Simulation summary

Calculations on BaPt₂Cu₃ (space group P6/mmm) with DFT-r2SCAN yield a density of states at the Fermi level with spin-orbit coupling of 0.28 per eV per atom.
Calculations on CsTlTe₂Se₄ (space group I-42m) with r2SCAN+rVV10 yield a density of states at the Fermi level with spin-orbit coupling of 0.22 per eV per atom.
Calculations on KRh₂SbAs (space group I4mm) with DFT-r2SCAN yield a density of states at the Fermi level with spin-orbit coupling of 0.31 per eV per atom.
Calculations on Ba3Au2Zn3 (space group Cmcm) with DFT-r2SCAN yield a density of states at the Fermi level with spin-orbit coupling of 0.70 per eV per atom.
With DFT-r2SCAN, we obtain for HfRhSn (space group F-43m) a density of states at the Fermi level with spin-orbit coupling of 1.21 per eV per atom.
With DFT-r2SCAN, we obtain for Au₅Zn₃In (space group P6₃/mcm) a density of states at the Fermi level with spin-orbit coupling of 0.20 per eV per atom.
With DFT-r2SCAN, we obtain for Ba₃Ga₄Sn₇ (space group C2/m) a density of states at the Fermi level with spin-orbit coupling of 0.34 per eV per atom.
Calculations on La₄SbP₂O (space group Cmcm) with r2SCAN+rVV10 yield a density of states at the Fermi level with spin-orbit coupling of 0.42 per eV per atom.
Calculations on TiPd₆Hg (space group P4/mmm) with DFT-r2SCAN yield a density of states at the Fermi level with spin-orbit coupling of 0.69 per eV per atom.
Calculations on WRu₄Al₃ (space group I4/mmm) with DFT-r2SCAN yield a density of states at the Fermi level with spin-orbit coupling of 0.27 per eV per atom and a cohesion energy calculated with SO coupling of 6.01 eV per atom.
With r2SCAN+rVV10, we obtain for W₃MoTe₂Se₄S₂ (space group P3m1) a density of states at the Fermi level with spin-orbit coupling of 0.03 per eV per atom.
With DFT-r2SCAN, we obtain for Ta₃NiB₃ (space group Cmcm) a density of states at the Fermi level with spin-orbit coupling of 0.46 per eV per atom and a cohesion energy calculated with SO coupling of 7.30 eV per atom.
Calculations on Ti₄TaIr (space group C2/m) with DFT-r2SCAN yield a density of states at the Fermi level with spin-orbit coupling of 1.07 per eV per atom and a cohesion energy calculated with SO coupling of 5.81 eV per atom.
With DFT-r2SCAN, we obtain for Pd₂RhSn (space group I-4m2) a density of states at the Fermi level with spin-orbit coupling of 0.40 per eV per atom.
With DFT-r2SCAN, we obtain for Y₆CoPt₂ (space group P2₁/c) a density of states at the Fermi level with spin-orbit coupling of 0.78 per eV per atom and a cohesion energy calculated with SO coupling of 5.00 eV per atom.
Calculations on MnFePt₁₄ (space group Amm2) with DFT-r2SCAN yield a density of states at the Fermi level with spin-orbit coupling of 1.18 per eV per atom and a cohesion energy calculated with SO coupling of 5.13 eV per atom.
With DFT-r2SCAN, we obtain for Sr₂Ni₃PdSn₄ (space group P-4m2) a density of states at the Fermi level with spin-orbit coupling of 0.55 per eV per atom.
With DFT-r2SCAN, we obtain for PtSeCl (space group P4₂/mmc) a density of states at the Fermi level with spin-orbit coupling of 0.20 per eV per atom.
With r2SCAN+rVV10, we obtain for Cs₃PaNp₂Te₆ (space group C2/m) a density of states at the Fermi level with spin-orbit coupling of 0.52 per eV per atom.
Calculations on Sr₂PdPt₂ (space group Immm) with DFT-r2SCAN yield a density of states at the Fermi level with spin-orbit coupling of 0.39 per eV per atom.
With r2SCAN+rVV10, we obtain for rock-salt PbSe (space group Fm-3m) a density of states at the Fermi level with spin-orbit coupling of 0.00 per eV per atom.
Calculations on Ni2Au3Zn4 (space group C2/m) with DFT-r2SCAN yield a density of states at the Fermi level with spin-orbit coupling of 0.32 per eV per atom.
With DFT-r2SCAN, we obtain for Hf₂FeIr₉ (space group P4/mmm) a density of states at the Fermi level with spin-orbit coupling of 0.74 per eV per atom and a cohesion energy calculated with SO coupling of 6.76 eV per atom.
Calculations on NiSiSb (space group P2₁/c) with DFT-r2SCAN yield a density of states at the Fermi level with spin-orbit coupling of 0.11 per eV per atom.